Calculated properties

Crystal & Symmetry & System & Functional & Remark & Result \\
\hline
Bi-doped polar orthorhombic ZrO2 (Pca2₁) with Bi on 18.8% of cation sites and charge-compensating vacancies on 4.69% of O sites & - & cell relaxed to zero stress, single Zr26Bi6O61 SQS, all units switched together through Pbcm, oxygen penetrating the cation planes & PBEsol & not checked against measurements; a more distorted form of the stress-free polar phase is lower & transition-state energy for polarization switching, relative to the initial polar state 146.5 meV per formula unit; energy of the polarization-reversed state with respect to the starting state, for a fixed dopant arrangement 44.4 meV per formula unit; ½ΔP on switching, c-axis component 67.4 μC/cm² \\
orthorhombic Au1 Sb1 Tl1 & Pna21 & r²SCAN geometry, c < a < b setting & r²SCAN with spin–orbit coupling + Boltzmann transport with a constant relaxation time & the same calculation in r2SCAN missed its lab check on Hall coefficients for a constant mean free path; without dispersion, so weakly bound layers or chains may lie too far apart; so anisotropic that a polycrystal's value can lie far from the mean & weak-field ordinary Hall coefficient at 295 K with the magnetic field along the a axis 32.2 ×10⁻¹⁰ m³/C; ordinary low-field Hall coefficient R_H for B ∥ b at 295 K (negative for electrons) 22.1 ×10⁻¹⁰ m³/C; low-field ordinary Hall coefficient R_H at 295 K for B ∥ c 30.5 ×10⁻¹⁰ m³/C; direction-averaged ordinary low-field Hall coefficient R_H at 295 K (negative for electrons) 28.3 ×10⁻¹⁰ m³/C \\
reaction TaH2Cp2* → TaHCp2* + H* on Si-terminated TaSi2(10-12) & - & - & harmonic transition-state theory on optB88-vdW//rev-vdW-DF2 & the same calculation in rev-vdW-DF2 missed its lab check on barriers; the barrier may be too low, as DFT didn't follow the whole path; the barrier may be far too high, as the path may not begin at the reactant's lowest pose & log10 of the forward rate coefficient in s⁻¹ at 200 °C 4.8; log10 of the forward rate coefficient in s⁻¹ at 300 °C 6.3; log10 of the forward rate coefficient in s⁻¹ at 400 °C 7.4; log10 of the reverse rate constant in s⁻¹ at 300 °C, per site at unit coverages 6.7 \\
[InCl5(H2O)]²⁻ in aqueous solution & - & octahedral, S = 0 & B3LYP-D4/C-PCM with 12 explicit outer waters & - & mean length of the In–Cl bonds 2.560 Å; mean indium–oxygen distance for inner-sphere water ligands 2.318 Å; number of H-bonds donated to outer-shell waters 2; no. of H-bonds accepted from outer H₂O 9 \\